The ($\mathrm{Ca_{Ga}}$–$\mathrm{Fe_{Ga}}$) defect complex in beta-Ga$_2$O$_3$ (charge +1, spin 3/2, on the Ga site with 6 O at a mean 2.00 Å and the Ga site with 6 O at a mean 2.00 Å, about C1 symmetry, nucleus: O with 1 Fe at 1.91 Å and 3 Ga at 1.91 to 2.25 Å, 1.91 Å from the atom with the most spin) was studied in DD-PBE0 on HSE06 geometries (remark: the ground state is unsure), where its isotropic ¹⁷O hyperfine coupling a equals -1.81 MHz, its axial ¹⁷O hyperfine coupling b (A∥ = a + 2b) equals 5.99 MHz, its quadrupole coupling eQVzz/h of ¹⁷O equals -6.06 MHz and its net spin on the atom (in its Voronoi cell) equals -0.092 electrons.
Within PBEsol on HSE06 geometries, S on O's site next to Sn on Si's site in α-quartz SiO2 [P3221] (charge +3, spin 1/2, about C1 symmetry, nucleus: O with 1 S at 1.55 Å and 1 Si at 1.74 Å, 1.55 Å from the atom with the most spin) is found to have an isotropic ¹⁷O hyperfine coupling a of -9.04 MHz, an axial ¹⁷O hyperfine coupling b (A∥ = a + 2b) of -26.5 MHz, a quadrupole coupling eQVzz/h of ¹⁷O of -7.91 MHz and a net spin on the atom (in its Voronoi cell) of 0.151 electrons.
The $\mathrm{Na_{Al}}$ defect in alpha-Al$_2$O$_3$ [R$\bar{3}$c] (charge +1, spin 3/2, about C3 symmetry, nucleus: O with 4 Al at 1.87 to 2.03 Å, 2.17 Å from the atom with the most spin, mean of 3 alike) was studied in PBEsol on HSE06 geometries (remark: the ground state is unsure), where its isotropic ¹⁷O hyperfine coupling a equals -11.3 MHz, its axial ¹⁷O hyperfine coupling b (A∥ = a + 2b) equals -14.6 MHz, its quadrupole coupling eQVzz/h of ¹⁷O equals -4.45 MHz and its net spin on the atom (in its Voronoi cell) equals 0.271 electrons.
Within PBEsol on HSE06 geometries, the ($\mathrm{Sc_{Mg}}$–$\mathrm{v_{Mg}}$) defect complex in B1 MgO (charge +2, spin 3/2, about C2v symmetry, nucleus: O with 5 Mg at 2.13 to 2.23 Å, with the most spin, mean of 2 alike) is found to have an isotropic ¹⁷O hyperfine coupling a of -7.72 MHz, an axial ¹⁷O hyperfine coupling b (A∥ = a + 2b) of -21.5 MHz, a quadrupole coupling eQVzz/h of ¹⁷O of -7.37 MHz and a net spin on the atom (in its Voronoi cell) of 0.487 electrons.
Within r2SCAN on HSE06 geometries, the ($\mathrm{F_{O}}$–$\mathrm{W_{Hf}}$) defect complex in HfZrO$_4$ [Pc] (polar orthorhombic phase, Hf and Zr in alternate (001) planes, charge +1, spin 1, on the O site with 2 Hf and 1 Zr at a mean 2.11 Å, about C1 symmetry, nucleus: O with 1 W at 2.07 Å, 2 Zr at 2.14 to 2.26 Å and 1 Hf at 2.24 Å, 2.07 Å from the atom with the most spin) (remark: in a test radical the isotropic part was over 25% off the all-electron value) is found to have an isotropic ¹⁷O hyperfine coupling a of -3.28 MHz and an axial ¹⁷O hyperfine coupling b (A∥ = a + 2b) of 2.56 MHz.
Within HSE06, Re on Ti's site in tetragonal SrTiO3 [I4/mcm] (charge +2, spin 1/2, about C1 symmetry, nucleus: O with 1 Re at 1.84 Å, 1 Ti at 2.18 Å and 2 Sr at 2.75 Å, 1.84 Å from the atom with the most spin) (remark: some of the distortion may be the host's own) is found to have an isotropic ¹⁷O hyperfine coupling a of 2.14 MHz, an axial ¹⁷O hyperfine coupling b (A∥ = a + 2b) of -1.89 MHz, a quadrupole coupling eQVzz/h of ¹⁷O of -0.73 MHz, a field-gradient asymmetry η of 0.18, a net spin on the atom (in its Voronoi cell) of -0.017 electrons and a net p spin on the atom (in its PAW sphere) of -0.021 electrons.
Within PBEsol on HSE06 geometries, the ($\mathrm{La_{Hf}}$–$\mathrm{La_{Hf}}$) defect complex in HfSiO$_4$ [I4$_1$/amd] (charge 0, spin 1, about C1 symmetry, nucleus: O with 1 Si at 1.65 Å and 2 Hf at 2.17 to 2.29 Å, 2.26 Å from the atom with the most spin) (remark: the defect's images may have set the spin's place) is found to have an isotropic ¹⁷O hyperfine coupling a of -15.9 MHz, an axial ¹⁷O hyperfine coupling b (A∥ = a + 2b) of -23.1 MHz, a quadrupole coupling eQVzz/h of ¹⁷O of 3.28 MHz and a net spin on the atom (in its Voronoi cell) of 0.289 electrons.
Within r2SCAN on HSE06 geometries, the ($\mathrm{Ca_{Hf}}$–$\mathrm{v_{O}}$) defect complex in monoclinic HfO$_2$ [P2$_1$/c] (charge +1, spin 1/2, on the O site with 3 Hf at a mean 2.08 Å, about C1 symmetry, nucleus: O with 2 Hf at 2.12 to 2.23 Å and 1 Ca at 2.26 Å, with the most spin) (remark: this charge is never the stable one; in a test radical the isotropic part was over 25% off the all-electron value) is found to have an isotropic ¹⁷O hyperfine coupling a of -85.8 MHz and an axial ¹⁷O hyperfine coupling b (A∥ = a + 2b) of -110 MHz.
The $\mathrm{N_{O}}$ defect in zircon-type ZrSiO$_4$ (charge +3, spin 1, about C1 symmetry, nucleus: O with 1 Si at 1.63 Å and 2 Zr at 2.12 to 2.27 Å, 2.91 Å from the atom with the most spin) was studied in r2SCAN on HSE06 geometries (remark: this charge is never the stable one; a lower, rearranged state exists; in a test radical the isotropic part was over 25% off the all-electron value), where its isotropic ¹⁷O hyperfine coupling a equals -1.95 MHz and its axial ¹⁷O hyperfine coupling b (A∥ = a + 2b) equals -1.16 MHz.
The ($\mathrm{v_{O}}$–$\mathrm{v_{Y}}$) defect complex in cubic Y$_2$O$_3$ (charge 0, spin 1/2, on the Y site with 6 O at a mean 2.28 Å, about C1 symmetry, nucleus: O with 3 Y at 2.12 to 2.22 Å, 3.28 Å from the atom with the most spin) was studied in PBEsol on HSE06 geometries (remark: this charge is never the stable one), where its isotropic ¹⁷O hyperfine coupling a equals -3.51 MHz, its axial ¹⁷O hyperfine coupling b (A∥ = a + 2b) equals -10.0 MHz and its net spin on the atom (in its Voronoi cell) equals 0.069 electrons.
Within HSE06, Mg on Zr's site next to a vacancy of O in monoclinic ZrO2 [P21/c] (charge +1, spin 1/2, on the O site with 3 Zr at a mean 2.09 Å, about C1 symmetry, nucleus: O with 3 Zr at 2.05 to 2.20 Å, 2.6 Å from the atom with the most spin) (remark: this charge is never the stable one) is found to have an isotropic ¹⁷O hyperfine coupling a of -16.1 MHz, an axial ¹⁷O hyperfine coupling b (A∥ = a + 2b) of -12.1 MHz, a net spin on the atom (in its Voronoi cell) of 0.069 electrons, a net s spin on the atom (in its PAW sphere) of 0.002 electrons and a net p spin on the atom (in its PAW sphere) of 0.062 electrons.
Within DD-PBE0 on HSE06 geometries, the ($\mathrm{Al_{C}}$–$\mathrm{O_{C}}$) defect complex in C [Fd$\bar{3}$m] (charge -2, spin 1/2, about C1 symmetry, nucleus: O with 1 C at 1.29 Å and 1 Al at 1.64 Å, part of the defect, 1.88 Å from the atom with the most spin) is found to have an isotropic ¹⁷O hyperfine coupling a of -209 MHz, an axial ¹⁷O hyperfine coupling b (A∥ = a + 2b) of -15.7 MHz, a quadrupole coupling eQVzz/h of ¹⁷O of -9.79 MHz and a net spin on the atom (in its Voronoi cell) of 0.116 electrons.
Within HSE06, Al on Sn's site next to Nb on Sn's site in rutile SnO2 [P42/mnm] (charge +1, spin 1/2, about Cs symmetry, nucleus: O with 1 Al at 1.93 Å and 2 Sn at 2.10 Å, 2.69 Å from the atom with the most spin, mean of 2 alike) is found to have an isotropic ¹⁷O hyperfine coupling a of -7.14 MHz, an axial ¹⁷O hyperfine coupling b (A∥ = a + 2b) of -7.81 MHz, a quadrupole coupling eQVzz/h of ¹⁷O of 5.99 MHz, a field-gradient asymmetry η of 0.08, a net spin on the atom (in its Voronoi cell) of 0.043 electrons and a net s spin on the atom (in its PAW sphere) of 0.001 electrons.
The ($\mathrm{Sb_{Ge}}$–$\mathrm{v_{Ge}}$) defect complex in rutile GeO$_2$ (charge -2, spin 1/2, about C1 symmetry, nucleus: O with 2 Ge at 1.91 Å, with the most spin) was studied in PBEsol on HSE06 geometries, where its isotropic ¹⁷O hyperfine coupling a equals -23.4 MHz, its axial ¹⁷O hyperfine coupling b (A∥ = a + 2b) equals -89.4 MHz and its net spin on the atom (in its Voronoi cell) equals 0.601 electrons.